DFT results

1. Pt3Zn3Sn2 [Pmm2], +1% uniaxial strain along [100]: r2SCAN cell length a 4.856 angstrom, unit cell dimension b 5.931 angstrom, unit-cell parameter c 4.640 angstrom, calculated density 12.66 g/cm3, mean nearest-neighbour (NN) spacing 2.648 angstrom, distance from tin to the closest atom in its first coordination shell 2.710 angstrom
2. HfSnO4 [Cmmm], under uniaxial strain of +1.2% in the [001] direction: PBEsol cell length a 6.742 angstrom, unit cell dimension b 6.803 angstrom, unit-cell parameter c 3.233 angstrom, calculated density 8.091 g/cm3, mean nearest-neighbour (NN) spacing 2.072 angstrom, distance from tin to the closest atom in its first coordination shell 2.068 angstrom
3. Ta2O5 [Cmmm], (001) biaxial strain, ε = +0.8%: PBEsol cell length a 3.870 angstrom, unit cell dimension b 13.11 angstrom, unit-cell parameter c 3.857 angstrom, calculated density 7.499 g/cm3, mean nearest-neighbour (NN) spacing 1.944 angstrom, distance from tantalum to the closest atom in its first coordination shell 1.914 angstrom [measured: unstrained Ta2O5 (phase not stated): density = 8.2 g/cm³ (given as specific gravity)]
4. GaIn3O6 [Cm], +1.6% biaxial strain in the (001) plane: PBE cell length a 11.82 angstrom, unit cell dimension b 3.352 angstrom, unit-cell parameter c 7.190 angstrom, calculated density 6.229 g/cm3, mean nearest-neighbour (NN) spacing 2.033 angstrom, distance from indium to the closest atom in its first coordination shell 2.050 angstrom